First-principles data

HSE06 predicts that t-phase (P42/nmc) ZrO2 with Al and Ti dopants on 12.5% and 6.25% of the cation sites and compensating vacancies on 3.12% of the O sublattice (fully relaxed, single Zr26Al4Ti2O62 SQS) (remark: not checked against measurements; the tetragonal cell is distorted, and is tetragonal only on average) has a shortest lattice parameter of the pseudocubic cell of 5.040 angstrom, an intermediate pseudocubic lattice parameter of 5.057 angstrom and a longest pseudocubic lattice constant of 5.237 angstrom.